zincblende Si0.5Ge0.5(110) surface [F-43m, cubic], 9.8 Å film, hydrogen-capped
functional: DFT-PBEsol
surface energy relative to the bulk and H2 molecules: 0.260 J/m²

diamond-cubic Ge [Fd-3m], (110) surface, 10.1 Å film, hydrogen-capped
functional: RPBE
surface energy relative to the bulk and H2 molecules: 0.360 J/m²

R8 Si [R-3], (10-10) surface, 6.1 Å film, hydrogen-capped
functional: PW91
remark: doubtful: it includes the strain energy of another functional's geometry
surface energy relative to the bulk and H2 molecules: -0.033 J/m²

3C-SiC [F-43m], (110) surface, 6.2 Å film, hydrogen-capped
functional: DFT-PBE
surface energy relative to the bulk and H2 molecules: -0.114 J/m²